Calculated properties

We ran OFR2 on a neutral Zn vacancy (site 5 of 8) in Zn8S3Te5 (space group Pm) (32-atom cell, from the pure elements) (remark: doubtful: it includes the strain energy of another functional's geometry) and found that its formation energy is 2.25 eV.
We ran PET-OMat-S (machine-learned potential) on a neutral Zr-site vacancy in ZrTa3C4 (space group No. 139) (pure-element reservoirs, 32-atom supercell) and found that its formation energy is 5.01 eV.
We ran PET-OMat-S+D3(BJ) (machine-learned potential) on the neutral Sn self-interstitial in K2CdSn (space group No. 63) (pure-element reservoirs, 32-atom supercell) and found that its formation energy is 0.88 eV.
When a neutral Al-on-Ni antisite in Co2NiAgAl4 (space group Cmmm) (32-atom cell, from the pure elements) is calculated with HSE06 (remark: doubtful: it includes the strain energy of another functional's geometry), the formation energy is 2.01 eV.
When a neutral Sn-site vacancy (site 1 of 3) in Sn3GeO8 (space group No. 47) (pure-element reservoirs, 24-atom supercell) is calculated with SevenNet-0 (machine-learned potential), the formation energy is 11.37 eV.
We ran PBEsol on the neutral Al self-interstitial in LaRuPd2Al4 (space group No. 166) (pure-element reservoirs, 32-atom supercell) and found that its formation energy is 0.71 eV.
We ran r2SCAN+rVV10 on a neutral Te-site vacancy in LiLuTe2 (space group No. 164) (pure-element reservoirs, 36-atom supercell) and found that its formation energy is 4.37 eV.
When a neutral Pt-site vacancy (site 3 of 4) in V2Pt9Zn (space group No. 123) (pure-element reservoirs, 48-atom supercell) is calculated with r2SCAN+D3(BJ)-ATM (remark: doubtful: it includes the strain energy of another functional's geometry), the formation energy is 1.87 eV.
When a neutral Nb antisite on the Ti site in TiNbCSn (space group No. 164) (pure-element reservoirs, 32-atom supercell) is calculated with HSE06 (remark: doubtful: it includes the strain energy of another functional's geometry), the formation energy is 0.56 eV.
We ran SOGGA on a neutral Zr-site vacancy (3-fold site) in Zr3C2S (space group No. 194) (pure-element reservoirs, 48-atom supercell) (remark: doubtful: it includes the strain energy of another functional's geometry) and found that its formation energy is 5.62 eV.
When a neutral Al interstitial in La2Rh4AlGe3 (space group P-4m2) (30-atom cell, from the pure elements) is calculated with OFR2 (remark: doubtful: it includes the strain energy of another functional's geometry), the formation energy is 1.49 eV.
We ran r2SCAN on a neutral Cu interstitial in LiSbS2 (space group R-3) (48-atom cell, from the pure elements) and found that its formation energy is 0.63 eV.
We ran MS-B86bl on a neutral Sc antisite on the In site in ScIn2N3 (space group No. 71) (pure-element reservoirs, 30-atom supercell) (remark: doubtful: it includes the strain energy of another functional's geometry) and found that its formation energy is -4.55 eV.
We ran r2SCAN on a neutral Co antisite on the Ru site (next to 6 Co, 2 Ru, 2 Ti and 2 W) in TiWRu3Co3 (space group No. 115) (pure-element reservoirs, 32-atom supercell) and found that its formation energy is 0.30 eV.
When a neutral Nb-site vacancy in NbCuSe2 (space group No. 186) (pure-element reservoirs, 32-atom supercell) is calculated with rVV10 (remark: doubtful: it includes the strain energy of another functional's geometry), the formation energy is 2.39 eV.
When a neutral Ta antisite on the Nb site (site 1 of 5) in TaNb5V2C4 (space group No. 6) (pure-element reservoirs, 24-atom supercell) is calculated with HSE06 (remark: doubtful: it includes the strain energy of another functional's geometry), the formation energy is -0.18 eV.
We ran r2SCAN on a neutral P antisite on the Al site (site 2 of 3) in In3Al3PSb5 (space group No. 156) (pure-element reservoirs, 36-atom supercell) and found that its formation energy is 2.02 eV.
We ran MACE-MPA-0 (machine-learned potential) on a neutral Ir-site vacancy in IrCo3Al4 (space group No. 123) (pure-element reservoirs, 32-atom supercell) and found that its formation energy is 2.02 eV.
We ran PBEsol on the neutral Sr self-interstitial in SrAg2Te2 (space group No. 164) (pure-element reservoirs, 45-atom supercell) (remark: doubtful) and found that its formation energy is -0.03 eV.
We ran r2SCAN+SOC on a neutral La-site vacancy in CaLaY2Ru (space group No. 123) (pure-element reservoirs, 30-atom supercell) (remark: doubtful: it includes the strain energy of another functional's geometry) and found that its formation energy is 2.26 eV.
We ran HSE06 on a neutral P antisite on the Cu site in YCu4P2 (space group No. 136) (pure-element reservoirs, 28-atom supercell) (remark: doubtful: it includes the strain energy of another functional's geometry) and found that its formation energy is 1.72 eV.
We ran HSE06 on a neutral Pd-site vacancy (site 5 of 5) in HfPd14Ag (space group No. 123) (pure-element reservoirs, 32-atom supercell) (remark: doubtful: it includes the strain energy of another functional's geometry) and found that its formation energy is 1.38 eV.
We ran PET-MAD-S 1.6 (machine-learned potential) on a neutral Sc antisite on the Se site in Sc5Se4S (space group No. 87) (pure-element reservoirs, 30-atom supercell) and found that its formation energy is 6.17 eV.
We ran r2SCAN on a neutral Ca-on-La antisite in CaLa2CoBi (space group P4/mmm) (30-atom cell, from the pure elements) and found that its formation energy is 0.52 eV.
We ran MACE-MPA-0 (machine-learned potential) on a neutral Mn-site vacancy (site 1 of 2) in SrMnBi2 (space group No. 5) (pure-element reservoirs, 32-atom supercell) and found that its formation energy is -0.77 eV.
We ran PBEsol on a neutral Te-site vacancy (next to 3 Pb and 3 Sn) in Pb4SnSTe4 (space group No. 12) (pure-element reservoirs, 30-atom supercell) and found that its formation energy is 2.06 eV.
When a neutral Ge vacancy in Sr3GeO5 (space group P-43m) (36-atom cell, from the pure elements) is calculated with r2SCAN, the formation energy is 10.25 eV.
When a neutral Pt-site vacancy (site 2 of 6) in Pt3Ag2 (space group No. 1) (30-atom host supercell, Pt-rich regime) is calculated with PBEsol, the formation energy is 1.44 eV.
We ran PBEsol on a neutral Pt antisite on the Ga site (5-fold site) in SrPtGa6 (space group No. 123) (pure-element reservoirs, 32-atom supercell) and found that its formation energy is -1.14 eV.
When a neutral Zr-site vacancy (16-fold site) in Zr4SiC2 (space group No. 11) (pure-element reservoirs, 28-atom supercell) is calculated with r2SCAN+D3(BJ)-ATM, the formation energy is 4.41 eV.
We ran r2SCAN+SOC on a neutral Se vacancy (site 2 of 4) in Pb7SnSe8 (space group P-1) (32-atom cell, from the pure elements) (remark: doubtful: it includes the strain energy of another functional's geometry) and found that its formation energy is 2.05 eV.
When a neutral Mo-site vacancy (next to 3 C and 3 N) in TiMo3C2N2 (space group No. 187) (pure-element reservoirs, 32-atom supercell) is calculated with r2SCAN, the formation energy is 2.33 eV.